bixbyite In₂O₃, platinum substitutional on indium, in its lowest form at each charge
functional: DD-r2SCAN
remark: not checked against measurements
defect relaxation volume in charge state +1 at E_F = E_VBM: -5.4 Å³
defect relaxation volume in charge state +1 at E_F = E_CBM: 0.3 Å³
dE_f/dε_∥ ((001) biaxial strain, tension positive, charge state +1, E_F = E_VBM): 63 meV/%
lowest slope of formation energy vs. tensile strain among defect orientations, uniaxial stress along [110], charge +1, Fermi level at the valence band maximum: 21 meV/%
max. dE_f/dε over orientations (uniaxial stress ∥ [110], tensile ε > 0, q = +1, E_F = E_VBM): 22 meV/%